Computed values

Formula	Symmetry	Case	Theory	Remark	Result
CsH2K4RbTe2	I4/mmm	-	PET-MAD-S 1.6 (machine-learned potential)	doubtful: the cell and its end members may not have kept one structure	energy relative to the composition-weighted average of RbK2TeH and CsK2TeH in their P4/mmm forms -0.463 meV/atom
LaRu2SiAs	I4mm	+1% biaxial strain in the (001) plane	DFT-r2SCAN	without LO-TO splitting	highest phonon wavenumber at q = 0 (without LO–TO splitting) 361 cm-1